{"compound": "CH3C(C)O(ads) → CH2C(C)O(ads) + H(ads) on the Ru(10-15) surface", "method": "rev-vdW-DF2", "remark": "this method missed its lab check", "activation barrier from the adsorbed reactant [eV]": 0.33}
{"compound": "CH3N(CH)CH2* → CH3NCH* + CH2* on Cu(111)", "method": "r2SCAN+rVV10//rev-vdW-DF2", "remark": "the same calculation in rev-vdW-DF2 missed its lab check", "activation barrier from the adsorbed reactant [eV]": 1.26}
{"compound": "MoH2(a) → MoH(a) + H(a) on the Si-terminated (110) face of Mo3Si", "method": "RPBE//rev-vdW-DF2", "remark": "the top lies below the separated reactants or products", "activation barrier from the adsorbed reactant [eV]": 0.23}
{"compound": "detachment of CH2CHCH2 from surface-bound Al(CH2CHCH2), with both CH2CHCH2 and Al staying adsorbed, on Al/Ir-terminated IrAl(110)", "method": "RPBE//rev-vdW-DF2", "activation barrier from the adsorbed reactant [eV]": 0.87}
{"compound": "SiCl3CH3(a) → SiCl2CH3(a) + Cl(a) on the Si-terminated (111) face of NiSi2", "method": "r2SCAN+rVV10//rev-vdW-DF2", "remark": "the same calculation in rev-vdW-DF2 missed its lab check", "activation barrier from the adsorbed reactant [eV]": 0.82, "energy of the transition state relative to the gas-phase reactant [eV]": 0.39}
{"compound": "CH2NH2* dissociation to CHNH2* + H* on the (110) face of the γ phase of TiAl, Al-terminated", "method": "optB88-vdW//rev-vdW-DF2", "remark": "the same calculation in rev-vdW-DF2 missed its lab check", "activation barrier from the adsorbed reactant [eV]": 1.00}
{"compound": "the reaction CH3NH* → CH2NH* + H* on Hf/N-terminated HfN(100)", "method": "optB88-vdW//rev-vdW-DF2", "remark": "the same calculation in rev-vdW-DF2 missed its lab check; the program warned about an electronic state", "activation barrier from the adsorbed reactant [eV]": 0.80}
{"compound": "CHCHCHCHCHO(ads) → CHCCHCHCHO(ads) + H(ads) on the Mo(110) surface", "method": "RPBE//rev-vdW-DF2", "activation barrier from the adsorbed reactant [eV]": 0.35}
{"compound": "decomposition of chemisorbed or physisorbed AlH2 to surface-bound AlH and H on Al/Ni-terminated NiAl(110)", "method": "r2SCAN+rVV10//rev-vdW-DF2", "remark": "the same calculation in rev-vdW-DF2 missed its lab check", "activation barrier from the adsorbed reactant [eV]": 0.09}
{"compound": "SiSiSi(ads) → Si2(ads) + Si(ads) on the Ir(111) surface", "method": "r2SCAN+rVV10//rev-vdW-DF2", "remark": "the same calculation in rev-vdW-DF2 missed its lab check; an adsorbate's atoms are at most weakly bonded to each other; the barrier may be too low, as DFT didn't follow the whole path; a reactant or product has no intact minimum", "activation barrier from the adsorbed reactant [eV]": 0.42}
{"compound": "splitting of adsorbed CH4 into adsorbed CH3 and one hydrogen adatom on the silicon-terminated (10-11) plane of hexagonal MoSi2", "method": "optB88-vdW//rev-vdW-DF2", "remark": "the same calculation in rev-vdW-DF2 missed its lab check", "activation barrier from the adsorbed reactant [eV]": 1.54, "energy of the transition state relative to the gas-phase reactant [eV]": 1.34}
{"compound": "reaction SiFI3* → SiI3* + F* on Ru/Si-terminated CsCl-type RuSi(110)", "method": "r2SCAN+rVV10//rev-vdW-DF2", "remark": "the same calculation in rev-vdW-DF2 missed its lab check; only an estimate, as no saddle converged; further bonds break past the saddle", "activation barrier from the adsorbed reactant [eV]": 0.60, "energy of the transition state relative to the gas-phase reactant [eV]": -0.60}